Simulation summary

Crystal; Space group; System; Theory; Remark; Result
Nb; Im-3m, No. 229; substitutional Mo; r2SCAN meta-GGA; not checked against measurements; solution energy (against bulk Mo) -0.22 eV
amorphous Si3N4; -; one N2 molecule, at one cell's lowest site, centred 2.63 Å from the nearest atom of the undisturbed glass, closest contact N to N 2.55 Å; r2SCAN+rVV10; "not checked against measurements; a learned potential made the glass; for the intact gas, which may also react with the glass"; "solution energy (from the free gas, negative if bound) 1.02 eV; zero-point correction to the solution energy 0.07 eV"
Ti2N; P42/mnm, No. 136; interstitial F atom, most favorable position, F surrounded by 6 Ti and 2 N atoms, supplied by HF decomposition with H2 evolution; PBEsol on rescaled r2SCAN geometries; not checked against measurements; "solution energy (without zero-point energy) 0.30 eV; solution energy (with zero-point energy from r2SCAN) 0.24 eV"
CH2-bridged OSG (SiCOH) with CH2 at 25% of the bridging sites (modeled as Si32C16O48H32); -; one NO molecule, site of lowest insertion energy in one supercell, nearest atom of the unperturbed glass 2.59 Å from its center, tightest contact O–H 2.57 Å; PBE0-D3(BJ) on r2SCAN+rVV10 geometries; "not checked against measurements; the glass is a bond-switching model; the search can miss sites where the gas takes an electron or reacts; a lower site may be missing"; solution energy (from the free gas, negative if bound) -0.28 eV
amorphous SiOCN containing 11 atomic percent hydrogen (modeled as Si40O40N18C10H14); -; one CO2 molecule, site of lowest insertion energy in one supercell, nearest atom of the unperturbed glass 2.85 Å from its center, tightest contact O–H 2.18 Å; r2SCAN+rVV10; "not checked against measurements; the glass is a bond-switching model; for the intact gas, which may also react with the glass"; "solution energy (from the free gas, negative if bound) -0.54 eV; zero-point correction to the solution energy 0.03 eV"
hydrogenated amorphous Si network (H12Si108) in which 10% of the atoms are H; -; one Ne atom, site of lowest insertion energy in one supercell, nearest atom of the unperturbed glass 2.9 Å from its center, tightest contact Ne–Si 2.96 Å; r2SCAN+rVV10; "not checked against measurements; a learned potential made the glass"; "solution energy (from the free gas, negative if bound) 0.08 eV; zero-point correction to the solution energy 0.02 eV"
NiSi; Pnma, No. 62; Ti at the Si position; PBEsol on r2SCAN geometries; not checked against measurements; solution energy (against bulk Ti and bulk Si) 0.75 eV
hydrogenated amorphous carbon (a-C:H) with 36% H (modelled as C96H54); -; one CO2 molecule, at one cell's lowest site, centred 2.69 Å from the nearest atom of the undisturbed glass, closest contact O to H 2.46 Å; r2SCAN+rVV10; "not checked against measurements; the glass is a bond-switching model; for the intact gas, which may also react with the glass"; "solution energy (from the free gas, negative if bound) -0.51 eV; zero-point correction to the solution energy 0.02 eV"
Ru; P63/mmc, No. 194; substitutional Al; optB86b-vdW on r2SCAN geometries; not checked against measurements; solution energy (against bulk Al) -0.64 eV
OSG (SiCOH) with one methyl group per Si atom (modeled as Si22C22O33H66); -; one CO molecule, site of lowest insertion energy in one supercell, nearest atom of the unperturbed glass 2.7 Å from its center, tightest contact O–H 2.52 Å; r2SCAN+rVV10; "not checked against measurements; the glass is a bond-switching model"; "solution energy (from the free gas, negative if bound) -0.26 eV; zero-point correction to the solution energy 0.03 eV"
NbN; P-6m2; Al on Nb's site, rich limits set by the pure elements or spontaneous vacancies, ignoring other compounds; PBEsol on r2SCAN geometries; not checked against measurements; "solution energy (Nb-rich, Al from bulk Al) 2.47 eV; solution energy (N-rich, Al from bulk Al) -0.19 eV"
Ru atom dissolved interstitially in amorphous HfAl2O5; -; q = +1, midgap Fermi level, mean over the most stable site in each supercell; r2SCAN+rVV10 on r2SCAN geometries; "not checked against measurements; a learned potential made the glass; the glass settled further in some cells"; "solution energy (against bulk Ru) 3.08 eV; solution energy (against a free Ru atom) -3.59 eV"
Ru atom dissolved interstitially in amorphous Zn2SiO4; -; q = +2, midgap Fermi level, mean over the most stable site in each supercell; DD-PBE0 on r2SCAN geometries; "not checked against measurements; a learned potential made the glass"; solution energy (against a free Ru atom) -4.08 eV
an extra Cu atom in amorphous La2Hf2O7; -; charge +2, Fermi level at mid-gap, mean over cells' lowest sites; DD-PBE0 on r2SCAN geometries; "not checked against measurements; a learned potential made the glass"; solution energy (against a free Cu atom) -1.72 eV
HfN; Fm-3m; Mn on N's site, rich limits set by the pure elements or spontaneous vacancies, ignoring other compounds; optB86b-vdW on r2SCAN geometries; not checked against measurements; "solution energy (Hf-rich, Mn from bulk Mn) 3.91 eV; solution energy (N-rich, Mn from bulk Mn) 5.57 eV"
one La interstitial in FSG (SiOF) with 7% F; -; q = 0, ensemble mean over amorphous models, lowest-energy site in each; PBEsol on r2SCAN geometries; "not checked against measurements; the glass is a bond-switching model"; "solution energy (against bulk La) 0.67 eV; solution energy (against a free La atom) -4.08 eV"
IrAl; Pm-3m; interstitial O, most stable site, O next to 2 Al and 2 Ir, O taken from O2 gas; r2SCAN meta-GGA; "not checked against measurements; the real crystal is probably full of vacancies, unlike this ideal one"; "solution energy (without zero-point energy) 1.07 eV; solution energy (with zero-point energy) 1.12 eV"
one In interstitial in carbon-doped oxide (SiCOH) with a methyl-to-Si ratio of 1/3; -; q = 0, ensemble mean over amorphous models, lowest-energy site in each; PBEsol on r2SCAN geometries; "not checked against measurements; the glass is a bond-switching model"; "solution energy (against bulk In) 2.41 eV; solution energy (against a free In atom) -0.31 eV"
threefold-coordinated (sp²) amorphous BN; -; one Xe atom, site of lowest insertion energy in one supercell, nearest atom of the unperturbed glass 2.71 Å from its center, tightest contact Xe–N 3.07 Å; r2SCAN+rVV10; "not checked against measurements; the glass is a bond-switching model"; "solution energy (from the free gas, negative if bound) 0.78 eV; zero-point correction to the solution energy 0.02 eV"
ScAl; Pm-3m, No. 221; O bound to the Al vacancy, O adjacent to 1 Al and 4 Sc, including the cost of creating the Al vacancy, relative to gas-phase O2 and pure aluminum; RPBE on rescaled r2SCAN geometries; not checked against measurements; "solution energy (without zero-point energy) -3.46 eV; solution energy (with zero-point energy from r2SCAN) -3.43 eV"
Ir atom dissolved interstitially in amorphous WN; -; atom relaxed after insertion at the largest voids, unweighted mean over sites; PBEsol on r2SCAN geometries; "not checked against measurements; a learned potential made the glass; the glass settled further at some sites"; solution energy (against bulk Ir) 0.57 eV
RuAl; Pm-3m; W on Al's site, rich limits set by the pure elements or spontaneous vacancies, ignoring other compounds; RPBE on r2SCAN geometries; not checked against measurements; "solution energy (Ru-rich, W from bulk W) -0.95 eV; solution energy (Al-rich, W from bulk W) 0.31 eV"
Ga atom dissolved interstitially in amorphous Ta2N; -; atom relaxed after insertion at the largest voids, unweighted mean over sites; PBEsol on r2SCAN geometries; "not checked against measurements; a learned potential made the glass"; solution energy (against bulk Ga) -0.47 eV
TiC; Fm-3m, No. 225; Au at the Ti position; PBEsol on r2SCAN geometries; not checked against measurements; solution energy (against bulk Au and bulk Ti) 6.91 eV
amorphous Si4O5N2; -; one H2 molecule, at one cell's lowest site, centred 2.85 Å from the nearest atom of the undisturbed glass, closest contact H to O 2.72 Å; r2SCAN on r2SCAN+rVV10 geometries; "not checked against measurements; a learned potential made the glass"; solution energy (from the free gas, negative if bound) -0.02 eV
AuAl2; Fm-3m, No. 225; C bound to the Au vacancy, vacancy creation plus C insertion beside 6 Al, CH4 dissociating to supply C and give off H2, removed Au at the pure element's chemical potential; PBEsol on rescaled r2SCAN geometries; not checked against measurements; "solution energy (without zero-point energy) 4.98 eV; solution energy (with zero-point energy from r2SCAN) 4.37 eV"
Al3Sc; Pm-3m, No. 221; interstitial O atom, lowest-energy site, O coordinated by 3 Al and 1 Sc, relative to gas-phase O2; r2SCAN+rVV10 on rescaled r2SCAN geometries; not checked against measurements; "solution energy (without zero-point energy) -3.15 eV; solution energy (with zero-point energy from r2SCAN) -3.11 eV"
CuAl2; I4/mcm, No. 140; Au at the Cu position; r2SCAN meta-GGA; not checked against measurements; solution energy (against bulk Au and bulk Cu) 0.00 eV
NiAl; Pm-3m, No. 221; C bound to the Ni vacancy, C neighbouring 1 Ni and 4 Al, vacancy creation included, C dissolved from diamond, Ni removed to its elemental phase; r2SCAN+rVV10 on rescaled r2SCAN geometries; not checked against measurements; solution energy (without zero-point energy) 3.82 eV
Cu atom dissolved interstitially in amorphous SiO2; -; q = -1, midgap Fermi level, mean over the most stable site in each supercell; r2SCAN+rVV10 on r2SCAN geometries; "not checked against measurements; a learned potential made the glass"; "solution energy (against bulk Cu) 4.29 eV; solution energy (against a free Cu atom) 0.15 eV"
Mo; Im-3m, No. 229; Br–vacancy complex, bromine uptake from gaseous Br2 at a site bordered by 14 Mo, counting the cost of creating the vacancy; r2SCAN+rVV10 on rescaled r2SCAN geometries; not checked against measurements; "solution energy (without zero-point energy) 3.28 eV; solution energy (with zero-point energy from r2SCAN) 3.29 eV"
an extra Au atom in amorphous Ti42C17N41; -; relaxed from the largest voids, mean over sites; r2SCAN meta-GGA; "not checked against measurements; a learned potential made the glass"; solution energy (against bulk Au) 1.36 eV